DFT results

When N on the O site near the a-SiO2/a-InGaZnO4 heterointerface (interface model 2) (1.5 Å into the amorphous InGaZnO4 from interface 1) is calculated with TASK (remark: one site in one model; a metastable level in HSE06; the glass itself may hold the carrier; a nearby site is lower; a lower state of another sort isn't counted; includes a wider rearrangement of the stack; an unsure charge correction; the same calculation in HSE06 missed its lab check), the transition level above valence band of amorphous InGaZnO4 (+3/+2) is 0.61 eV.